crystal, space group, system, functional, remark, result
Li2BiNbO6, Amm2, uniaxial strain ∥ [010]: -1.5%, PBE, doubtful: the gap is so narrow that the bands may be inverted, average electron effective mass 0.66 m0
cubic perovskite CsSnI3, -, uniaxial strain ∥ [001]: +2%, SevenNet-l3i5 (machine-learned potential), -, strain energy 1.884 meV per atom; σ_uniaxial (tensile > 0) 0.604 GPa